First-principles data

Compound	Symmetry	Theory	Remark	Energy relative to the ordered C2221 structure [meV atom⁻¹]
LaRuIrAsP	C222	BLYP	doubtful: it includes the strain energy of another functional's geometry	8.833